First-principles data

Ac1 Fe1 O6 Te1 (#163) was studied in r2SCAN+U, where its electron band mass equals 6.70 m_e.